We ran r²SCAN on the complex formed by Zr at the Hf position and interstitial Cu (Zr(Hf)–Cu(i)) in monoclinic HfO2 (No. 14) (in the q = +3 charge state) (remark: such values missed their lab check) and found that its initial-state shift in O 1s core-electron binding energy (ΔCEBE) from its perfect-crystal value, for a single atom 0.9 Å from the defect center is 1.98 eV, its initial-state shift in O 1s core-electron binding energy (ΔCEBE) from its perfect-crystal value, for a single atom 2.1 Å from the defect center is 0.59 eV, its initial-state shift in O 1s core-electron binding energy (ΔCEBE) from its perfect-crystal value, for a single atom 2.2 Å from the defect center is 2.04 eV, its initial-state shift in O 1s core-electron binding energy (ΔCEBE) from its perfect-crystal value, for a single atom 2.3 Å from the defect center is 0.74 eV, its initial-state shift in O 1s core-electron binding energy (ΔCEBE) from its perfect-crystal value, for a single atom 2.4 Å from the defect center is 0.68 eV and its initial-state shift in O 1s core-electron binding energy (ΔCEBE) from its perfect-crystal value, for a single atom 3.0 Å from the defect center is 2.02 eV.

When the complex formed by Ge at the Zr position and La at the Zr position (GeZr–LaZr) in m-ZrO2 (in the q = -1 charge state) is calculated with r²SCAN (remark: such values missed their lab check), the initial-state shift in O 1s core-electron binding energy (ΔCEBE) from its perfect-crystal value, for a single atom 4.3 Å from the defect center is -0.42 eV.

When the complex formed by Mg at the Al position and an O vacancy defect (MgAl–VO) in rhombohedral perovskite LaAlO3 (in the q = -1 charge state) is calculated with r²SCAN (remark: such values missed their lab check), the O 1s binding-energy shift from the defect-free crystal in the initial-state approximation (average of 4 atoms 2.2 Å from the defect center) is -0.37 eV, the initial-state shift in O 1s core-electron binding energy (ΔCEBE) from its perfect-crystal value, for a single atom 2.9 Å from the defect center is -0.43 eV, the O 1s binding-energy shift from the defect-free crystal in the initial-state approximation (average of 2 atoms 3.3 Å from the defect center) is 0.01 eV and the O 1s binding-energy shift from the defect-free crystal in the initial-state approximation (average of 2 atoms 3.5 Å from the defect center) is 0.06 eV.

When the complex formed by an O vacancy defect and interstitial H (Vac(O)–H(i)) in zircon (ZrSiO4) (in the q = -3 charge state) is calculated with r²SCAN (remark: such values missed their lab check), the O 1s BE(defective) − BE(pristine), initial state only, single atom, higher-valued of 2 kinds of site at 2.9 Å from the defect centre is -0.72 eV, the initial-state shift in O 1s core-electron binding energy (ΔCEBE) from its perfect-crystal value, for a single atom 3.1 Å from the defect center is -1.21 eV, the oxygen 1s initial-state core-level shift (CLS) in binding energy with respect to the pristine crystal, for the one atom with the lower value among 2 inequivalent types 3.3 Å from the center of the defect is -0.98 eV, the O 1s BE(defective) − BE(pristine), initial state only, single atom, higher-valued of 2 kinds of site at 3.3 Å from the defect centre is -0.87 eV, the initial-state shift in O 1s core-electron binding energy (ΔCEBE) from its perfect-crystal value, for a single atom 3.4 Å from the defect center is -1.05 eV and the oxygen 1s initial-state core-level shift (CLS) in binding energy with respect to the pristine crystal, for the one atom with the lower value among 2 inequivalent types 4.3 Å from the center of the defect is -1.59 eV.

When the complex formed by Ge at the Si position and interstitial Cu (Ge(Si)–Cu(i)) in α-quartz SiO2 (No. 154) (in the q = +1 charge state) is calculated with r²SCAN (remark: such values missed their lab check), the initial-state shift in O 1s core-electron binding energy (ΔCEBE) from its perfect-crystal value, for a single atom 3.2 Å from the defect center is 2.07 eV, the initial-state shift in O 1s core-electron binding energy (ΔCEBE) from its perfect-crystal value, for a single atom 3.3 Å from the defect center is 1.06 eV, the initial-state shift in O 1s core-electron binding energy (ΔCEBE) from its perfect-crystal value, for a single atom 3.4 Å from the defect center is 1.20 eV, the initial-state shift in Si 2p core-electron binding energy (ΔCEBE) from its perfect-crystal value, for a single atom 3.4 Å from the defect center is 0.77 eV, the initial-state shift in O 1s core-electron binding energy (ΔCEBE) from its perfect-crystal value, for a single atom 3.6 Å from the defect center is 1.13 eV and the initial-state shift in Si 2p core-electron binding energy (ΔCEBE) from its perfect-crystal value, for a single atom 3.9 Å from the defect center is 1.22 eV.

When the complex formed by B at the Be position and interstitial H (B(Be)–H(i)) in α-BeO (in the q = -2 charge state) is calculated with r²SCAN (remark: such values missed their lab check), the oxygen 1s initial-state core-level shift (CLS) in binding energy with respect to the pristine crystal, for the one atom with the lower value among 2 inequivalent types 1.8 Å from the center of the defect is -0.89 eV, the O 1s BE(defective) − BE(pristine), initial state only, single atom, higher-valued of 2 kinds of site at 1.8 Å from the defect centre is -0.72 eV, the initial-state shift in O 1s core-electron binding energy (ΔCEBE) from its perfect-crystal value, for a single atom 2.1 Å from the defect center is -3.46 eV, the initial-state shift in O 1s core-electron binding energy (ΔCEBE) from its perfect-crystal value, for a single atom 2.3 Å from the defect center is -2.92 eV, the initial-state shift in O 1s core-electron binding energy (ΔCEBE) from its perfect-crystal value, for a single atom 2.8 Å from the defect center is -1.08 eV and the initial-state shift in O 1s core-electron binding energy (ΔCEBE) from its perfect-crystal value, for a single atom 3.1 Å from the defect center is -1.04 eV.

We ran r²SCAN on C on O's site next to Ga on Hf's site in HfZrO4 (Pc) (polar orthorhombic phase, Hf and Zr in alternate (001) planes, charge -3, on the O site with 2 Hf at 2.12 to 2.24 Å and 2 Zr at 2.15 to 2.26 Å) (remark: such values missed their lab check) and found that its initial-state shift in O 1s core-electron binding energy (ΔCEBE) from its perfect-crystal value, for a single atom 2.3 Å from the defect center is -0.43 eV, its initial-state shift in O 1s core-electron binding energy (ΔCEBE) from its perfect-crystal value, for a single atom 2.4 Å from the defect center is -0.86 eV, its initial-state shift in O 1s core-electron binding energy (ΔCEBE) from its perfect-crystal value, for a single atom 2.5 Å from the defect center is -0.40 eV, its initial-state shift in O 1s core-electron binding energy (ΔCEBE) from its perfect-crystal value, for a single atom 2.6 Å from the defect center is -0.94 eV, its initial-state shift in O 1s core-electron binding energy (ΔCEBE) from its perfect-crystal value, for a single atom 2.8 Å from the defect center is -0.45 eV and its oxygen 1s initial-state core-level shift (CLS) in binding energy with respect to the pristine crystal, for the one atom with the lower value among 2 inequivalent types 3.0 Å from the center of the defect is -0.90 eV.

When Li on Ga's site next to Si on Ga's site in β-Ga2O3 (C2/m) (charge -1, on the Ga site with 4 O at 1.84 to 1.87 Å and the Ga site with 6 O at 1.94 to 2.07 Å) is calculated with r²SCAN (remark: such values missed their lab check), the initial-state shift in O 1s core-electron binding energy (ΔCEBE) from its perfect-crystal value, for a single atom 3.1 Å from the defect center is -1.40 eV, the initial-state shift in O 1s core-electron binding energy (ΔCEBE) from its perfect-crystal value, for a single atom 3.3 Å from the defect center is -1.12 eV and the initial-state shift in O 1s core-electron binding energy (ΔCEBE) from its perfect-crystal value, for a single atom 3.7 Å from the defect center is -1.18 eV.

We ran r²SCAN on Al on Y's site next to Ca on Y's site in cubic Y2O3 (Ia-3) (charge -1, on the Y site with 6 O at 2.25 to 2.33 Å) (remark: such values missed their lab check) and found that its initial-state shift in O 1s core-electron binding energy (ΔCEBE) from its perfect-crystal value, for a single atom 3.7 Å from the defect center is -0.72 eV, its initial-state shift in O 1s core-electron binding energy (ΔCEBE) from its perfect-crystal value, for a single atom 3.8 Å from the defect center is -0.07 eV, its initial-state shift in O 1s core-electron binding energy (ΔCEBE) from its perfect-crystal value, for a single atom 4.0 Å from the defect center is -0.54 eV and its initial-state shift in O 1s core-electron binding energy (ΔCEBE) from its perfect-crystal value, for a single atom 4.3 Å from the defect center is -0.47 eV.

We ran r²SCAN on the complex formed by Ge at the La position and Ge at the La position (GeLa–GeLa) in A-type La2O3 (net charge -2, at the O lattice position having 4 La atoms 2.37 to 2.45 Å away) (remark: such values missed their lab check) and found that its initial-state shift in O 1s core-electron binding energy (ΔCEBE) from its perfect-crystal value, for a single atom 3.5 Å from the defect center is 0.34 eV, its oxygen 1s initial-state core-level shift (CLS) in binding energy with respect to the pristine crystal, for the one atom with the lower value among 2 inequivalent types 3.9 Å from the center of the defect is -0.67 eV, its O 1s BE(defective) − BE(pristine), initial state only, single atom, higher-valued of 2 kinds of site at 3.9 Å from the defect centre is 0.22 eV, its initial-state shift in O 1s core-electron binding energy (ΔCEBE) from its perfect-crystal value, for a single atom 4.4 Å from the defect center is -0.44 eV, its initial-state shift in O 1s core-electron binding energy (ΔCEBE) from its perfect-crystal value, for a single atom 4.6 Å from the defect center is 0.23 eV and its initial-state shift in O 1s core-electron binding energy (ΔCEBE) from its perfect-crystal value, for a single atom 4.9 Å from the defect center is -0.46 eV.

We ran r²SCAN on the complex formed by Y at the Sn position and Y at the Sn position (YSn–YSn) in α-SnO (No. 129) (in the q = 0 charge state) (remark: such values missed their lab check) and found that its O 1s BE(defective) − BE(pristine), initial state only, single atom, higher-valued of 2 kinds of site at 4.2 Å from the defect centre is -0.11 eV, its initial-state shift in O 1s core-electron binding energy (ΔCEBE) from its perfect-crystal value, for a single atom 4.3 Å from the defect center is -0.16 eV and its initial-state shift in O 1s core-electron binding energy (ΔCEBE) from its perfect-crystal value, for a single atom 4.9 Å from the defect center is -0.12 eV.

We ran r²SCAN on the complex formed by F at the O position and an O vacancy defect (FO–VO) in hafnon (HfSiO4) (in the q = +3 charge state) (remark: such values missed their lab check) and found that its oxygen 1s initial-state core-level shift (CLS) in binding energy with respect to the pristine crystal, for the one atom with the lower value among 2 inequivalent types 1.7 Å from the center of the defect is 1.35 eV, its O 1s BE(defective) − BE(pristine), initial state only, single atom, higher-valued of 2 kinds of site at 1.7 Å from the defect centre is 1.53 eV, its initial-state shift in Si 2p core-electron binding energy (ΔCEBE) from its perfect-crystal value, for a single atom 1.8 Å from the defect center is 2.10 eV, its initial-state shift in O 1s core-electron binding energy (ΔCEBE) from its perfect-crystal value, for a single atom 3.1 Å from the defect center is 2.80 eV, its oxygen 1s initial-state core-level shift (CLS) in binding energy with respect to the pristine crystal, for the one atom with the lower value among 2 inequivalent types 3.2 Å from the center of the defect is 0.86 eV and its O 1s BE(defective) − BE(pristine), initial state only, single atom, higher-valued of 2 kinds of site at 3.2 Å from the defect centre is 2.69 eV.